r²SCAN run on Cd2Zn3S3Se2 (100) surface in Imm2, t_film = 6.0 Å finished: surface formation energy = 0.48 J/m2
r2SCAN+rVV10 run on Rb3NaW2O8 in P-3m1, Cl substituting for O (2-fold site), 1 in 24 finished: substitution energy = 2.90 eV